Computed values

an N dangling bond (backed by three Ga) with O in place of the N near the interface of HfO2 on GaN(0001), 1.3 Å into the GaN from interface 2, the N face, (000-1), of GaN against HfO2
functional: HSE06 hybrid DFT
remark: one site in one model; not checked against measurements
passivation reaction energy (negative = exothermic) with O₂ and N₂ molecules as reservoirs, E_F at mid-gap of GaN: -3.93 eV